First-principles data

## (10-10) surface of GaN, capped with one NH2 per top-layer Ga and one H per top-layer N, in which 4.1 NH2 per nm² have been replaced by F, 0.99 nm² cell
r²SCAN+rVV10 results
change in the vacuum level from the unmodified surface, with potentials aligned deep in the slab: 1.52 eV